Computed values

Crystal, Symmetry, Case, Functional, Remark, Result
MgNd2CoCd, P4/mmm, -, PBEsol+DMFT, -, largest lasting moment of a d shell in the paramagnet 0.074 μB; largest instantaneous moment of a d shell 1.324 μB; mass enhancement of the quasiparticles 1.051
B27-TiB, -, -, PBEsol+DMFT, -, largest lasting moment of a d shell in the paramagnet 0.078 μB; largest instantaneous moment of a d shell 1.575 μB; mass enhancement of the quasiparticles 1.143
TaRu, P4/nmm, -, PBEsol+DMFT, -, largest lasting moment of a d shell in the paramagnet 0.148 μB; largest instantaneous moment of a d shell 1.530 μB; mass enhancement of the quasiparticles 1.160
CoTeS, Pmn21, -, PBEsol+DMFT, doubtful: the result may owe much to the strain of another method's geometry, largest lasting moment of a d shell in the paramagnet 0.654 μB; mass enhancement of the quasiparticles 2.207
FeCoPt2Ni2, P-6m2, "SL with (m, n) = (1, 1)", PBEsol+DMFT, -, largest lasting moment of a d shell in the paramagnet 2.653 μB; largest instantaneous moment of a d shell 2.844 μB
TaCo4Cu, F-43m, -, PBEsol+DMFT, -, largest lasting moment of a d shell in the paramagnet 0.408 μB; largest instantaneous moment of a d shell 1.492 μB; mass enhancement of the quasiparticles 1.670
Ti2ON, P-62m, "SL with (m, n) = (2, 2)", PBEsol+DMFT, -, largest lasting moment of a d shell in the paramagnet 0.121 μB; largest instantaneous moment of a d shell 1.489 μB; mass enhancement of the quasiparticles 1.190
Cs2NiRhS4, P2/m, "SL with (m, n) = (1, 1)", PBEsol+DMFT, -, largest lasting moment of a d shell in the paramagnet 0.680 μB; largest instantaneous moment of a d shell 1.210 μB; mass enhancement of the quasiparticles 2.203
Rh3Fe, P63/mmc, -, PBEsol+DMFT, -, largest lasting moment of a d shell in the paramagnet 2.309 μB; largest instantaneous moment of a d shell 2.693 μB
WMoAs2Br2, P3m1, -, PBEsol+DMFT, -, largest lasting moment of a d shell in the paramagnet 0.060 μB; largest instantaneous moment of a d shell 1.717 μB
ZrTiS2, Pmma, 1 + 1 superlattice, PBEsol+DMFT, -, largest lasting moment of a d shell in the paramagnet 0.218 μB; largest instantaneous moment of a d shell 1.628 μB; mass enhancement of the quasiparticles 1.187
CaPd2GeSi, I4mm, -, PBEsol+DMFT, -, largest lasting moment of a d shell in the paramagnet 0.015 μB; largest instantaneous moment of a d shell 0.712 μB; mass enhancement of the quasiparticles 1.011
Rh4Co2Al3Pt3, Cmmm, 2 + 2 superlattice, PBEsol+DMFT, -, largest lasting moment of a d shell in the paramagnet 1.644 μB; largest instantaneous moment of a d shell 1.961 μB; mass enhancement of the quasiparticles 1.903
Cr4CoRh, F-43m, "SL with (m, n) = (1, 1)", PBEsol+DMFT, -, largest lasting moment of a d shell in the paramagnet 0.417 μB; largest instantaneous moment of a d shell 1.919 μB; mass enhancement of the quasiparticles 1.377
CsNiS2, R-3m, -, PBEsol+DMFT, -, largest lasting moment of a d shell in the paramagnet 0.544 μB; largest instantaneous moment of a d shell 1.205 μB; mass enhancement of the quasiparticles 1.678
hübnerite (MnWO4), -, -, PBEsol+DMFT, not the ground state, largest lasting moment of a d shell in the paramagnet 4.815 μB; largest instantaneous moment of a d shell 4.835 μB